formula, system, method, remark, shortest edge length of the pseudo-cubic unit cell [angstrom], middle pseudocubic lattice parameter [angstrom], longest pseudocubic lattice parameter [angstrom]
monoclinic P21/c HfO2 co-doped with La (9.38%) and V (9.38%) on the cation sublattice, "fully relaxed, single Hf26La3V3O64 SQS", r2SCAN+rVV10, not checked against measurements, 5.120, 5.179, 5.349